thermal ALD of Ti5Si3 on Si/Ti-terminated Ti5Si3(0001) using Ti(C6H6)2, SiH4 and H2 in sequence, doses: 10 Pa for 2 s then 100 Pa for 10 s then 100 Pa for 10 s, with 5 s purges by a mean-field microkinetic model on rev-vdW-DF2 (worse than guessing on published processes) (remark: this model missed its lab check; growth from the precursor alone may be false; the model has no sink for the precursor's carbon, so any that stays limits growth; no growth of Ti5Si3, with solid SiC favoured; that may be false, as this functional puts deposition too far uphill) => net Si growth per cycle at 300 °C 0.00 atoms/nm², net Ti growth per cycle at 300 °C 0.00 atoms/nm², net Si growth per cycle at 400 °C 0.00 atoms/nm², net Ti growth per cycle at 400 °C 0.00 atoms/nm²
thermal ALD of ZrSi2 on Si-terminated ZrSi2(021) (axes c < a < b) from Zr(N(CH3)2)3Cp, then Si2Cl6, then H2, doses: 10 Pa for 2 s then 100 Pa for 10 s then 100 Pa for 10 s, with 5 s purges by a mean-field microkinetic model on rev-vdW-DF2 (worse than guessing on published processes) (remark: this model missed its lab check; the model has no sink for the precursor's carbon, so any that stays limits growth; no growth of ZrSi2, with solid Si3N4 favoured; that may be false, as this functional puts deposition too far uphill) => net Si growth per cycle at 400 °C 0.0084 atoms/nm², net Zr growth per cycle at 400 °C 0.00 atoms/nm²